DFT results

Formula	Symmetry	Case	Theory	Result
CuGaW2O6	R3	+1.6% biaxial strain in the (0001) plane	r2SCAN	lattice parameter a 4.926 Å; lattice parameter c 15.15 Å; D_calc 9.339 g/cm3; average nearest-neighbor distance 1.967 Å; smallest first-neighbour distance of tungsten 2.040 Å; longest W bond length in the first coordination shell 2.093 Å
Zn₄O₃S	No. 121	-	r2SCAN+D3(BJ)	lowest zone-centre optic mode frequency (negative when imaginary) 112.1 cm⁻¹; ε∞ (isotropic average) 4.885; polarization-averaged long-wavelength refractive index 2.210
InGa2As3	P63mc	-	PBEsol	volume 24 Å³/atom
WAs₂ (tungsten diarsenide)	No. 12	-0.5% biaxial strain in the (001) plane	MS-B86bl	volume 17 Å³/atom